Crystal & Space group & Case & Method & Result \\
\hline
Na2NiCrF7 & Imma & -1% biaxial strain in the (001) plane & PBEsol & maximum local spin moment 2.837 μ_B; E(ε) − E(0) 1.418 meV per atom; direction-averaged in-plane stress σ_ip (positive for tension) -1.409 GPa \\
yttrium scandium aluminum nitride YSc3AlN5 & No. 44 & - & r2SCAN & m_h* (harmonic average over directions) 0.390 m_0; optical transition energy (median) 5.476 eV \\
C8H26Al2N4 & No. 2 & - & GLLB-SC & m_h* (harmonic average over directions) 3.293 m_0 \\
calcium yttrium selenide CaYSe2 & No. 227 & - & PET-OMat-S (machine-learned potential) & K_0 59 GPa \\
Fe6Co & R-3m & at 4.5 GPa & r2SCAN & volume per atom 11.3 Å3/atom \\
lithium hafnium iridium silicide LiHfIrSi & No. 216 & - & r2SCAN & m_h* (harmonic average over directions) 0.654 m_0 \\
Mn3NP & No. 63 & - & BLYP & N(E) within ~0.2 eV of E_F 0.569 states/eV per atom; near-E_F spin polarization -53.28 %; maximum local spin moment 2.033 μ_B \\
intermetallic SrCaAgMg & No. 6 & - & PBEsol & unit-cell edge length a 6.485 Å; b 4.638 Å; c-axis lattice parameter 8.913 Å; density 3.452 g/cm³; mean nearest-neighbour distance 3.057 Å \\